Calculated properties

Ni(100) on top of NaInSe2(10-11) by r²SCAN+rVV10 with HSE06 band edges (remark: this method failed a lab check: a barrier's change between two metals on one substrate) -> φ_Bn 0.731 eV, φ_Bp 1.05 eV
Pt(111) on Sr-ended SrHfO3(010) (orthorhombic perovskite structure) by r²SCAN+rVV10 with HSE06 band edges -> φ_Bn 3.34 eV
TiAl(101) on top of SrCaSn(001) by r²SCAN+rVV10 with HSE06 band edges (remark: this method failed a lab check: a barrier's change between two metals on one substrate) -> φ_Bn 0.439 eV, φ_Bp 0.181 eV
Fm-3m Au(111) on P-3m1 SrZn2As2(10-11) by r²SCAN+rVV10 with HSE06 band edges (remark: this method failed a lab check: a barrier's change between two metals on one substrate) -> φ_Bn 0.807 eV, φ_Bp 0.280 eV
Sb2Te(0001) on top of Ca3VN3(001) by r²SCAN+rVV10 with HSE06 band edges (remark: this method failed a lab check: a barrier's change between two metals on one substrate) -> φ_Bn 0.508 eV, φ_Bp 1.40 eV
Pd4Se(001) on top of cubic LaAlO3(110), lattice match 3 by r²SCAN+rVV10 with HSE06 band edges (remark: this method failed a lab check: a barrier's change between two metals on one substrate) -> φ_Bn 1.89 eV, φ_Bp 2.97 eV
1L-MoTe2 on an As(01-12) electrode by r²SCAN+rVV10 with HSE06 band edges (remark: this method failed a lab check: a barrier's change between two contacts, against spectra) -> φ_Bn 0.673 eV, φ_Bp 0.703 eV
ZrN(100) on top of Ba2SnO4(001) by r²SCAN+rVV10 with HSE06 band edges (remark: this method failed a lab check: a barrier's change between two metals on one substrate) -> φ_Bn 0.573 eV, φ_Bp 3.85 eV
Fm-3m NbN(100) on Pm-3m KMgF3(100) by r²SCAN+rVV10 with HSE06 band edges (remark: this method failed a lab check: a barrier's change between two metals on one substrate) -> φ_Bn 2.88 eV, φ_Bp 6.92 eV
Pnma NiGe(011) on P-3m1 CaMg2N2(10-11) by r²SCAN+rVV10 with HSE06 band edges (remark: this method failed a lab check: a barrier's change between two metals on one substrate) -> φ_Bn 1.48 eV, φ_Bp 1.82 eV
TiGe2/GaP(100) Schottky contact by r²SCAN with HSE06 band edges (remark: this method failed a lab check: a barrier's change between two contacts on one III–V crystal; this method failed a lab check: a barrier's change between two nitrides or other such compounds on Si or Ge) -> φ_Bn 1.14 eV, φ_Bp 1.10 eV
Co2Si(101) on top of hexagonal Si3N4(10-10) by r²SCAN+rVV10 with HSE06 band edges (remark: this method failed a lab check: a barrier's change between two metals on one substrate) -> φ_Bn 3.51 eV, φ_Bp 2.28 eV